We ran DFT (r2SCAN) on interstitial molecular O2 in amorphous InGaZnO4 quenched at 270 K/ps (charge state 0, S = 1 O2 molecule, metal coordination number 0 for both O atoms) (remark: a learned potential made the glass) and found that its O-O bond length is 1.205 Å, its highest harmonic wavenumber of the defect's atoms, with the host held is 1598 cm-1 and its mean Bader charge of that O is -0.03 e.